amorphous InGaZnO4 (cooled at 270 K/ps), O atom (neighbours Ga at 1.83 Å (which has 4 O), Ga at 1.87 Å (4 O), In at 2.16 Å (5 O); 2.41 Å from the defect) at an O vacancy (charge +2; the missing O was bonded to 3 In and 1 Ga; nearest metals In at 2.2 Å, In at 2.3 Å, Ga at 2.3 Å, In at 2.7 Å and In at 3.4 Å); LAK with a full core hole on r²SCAN geometries (remark: such values missed their lab check; a learned potential made the glass; the structure isn't a minimum in HSE06); O K-edge XANES onset shift (same atom, with defect minus without) 0.29 eV; ΔE_centroid (O K-edge XAS, relative to the same atom without the defect) -0.16 eV
a free-standing (011) film of 8 cation layers cut from polar orthorhombic (Pca21) ZrO2, polar axis c, with 3 HF taken up on each face per 38 Å² cell; r²SCAN+rVV10 (remark: not checked against measurements); mean bond length of F bound to 1 cation (at the polarization's negative face) 1.98 Å; mean Bader charge of F bound to 1 cation (at the polarization's negative face) -0.73 e; mean bond distance from F to its 2 nearest-neighbor cations at the surface the polarization points away from 2.11 angstrom; average Bader charge of 2-fold cation-coordinated fluorine at the negatively polarized surface -0.79 e; mean bond distance from O to its 3 nearest-neighbor cations at the surface the polarization points away from 2.07 angstrom; average Bader charge of 3-fold cation-coordinated oxygen at the negatively polarized surface -1.28 e
Σ61 (954)[-111] symmetric tilt grain boundary in fcc Ir; PBEsol + spin-orbit coupling + Landauer transport (remark: the same calculation in r2SCAN missed its lab check); specific resistance 0.615 fΩ m²; mean electron reflectivity 53.9 %; area-normalised Landauer conductance, G/A 0.8771 ×10¹⁵ S/m²
clean TiN(100), RuO4 adsorbed on a full inhibitor layer of butylphosphonic acid (bound by BuPO3H2 → PC4H10O3* + ½ H2; 5.6 per nm²), simulation cell cross-section 1.78 nm²; transition-state theory on optB88-vdW//r²SCAN+rVV10 (remark: not checked against measurements; its electronic state is in doubt; the adsorbed precursor is ionized, so this holds only at about one per cell; with estimated vibrations); molecular desorption activation energy from the local Arrhenius slope at 250 °C 0.71 eV; log10 of the first-order rate constant for molecular desorption in s⁻¹ at 150 °C 6.9; log10 of the first-order rate constant for molecular desorption in s⁻¹ at 250 °C 8.5; log10 of the first-order rate constant for molecular desorption in s⁻¹ at 350 °C 9.6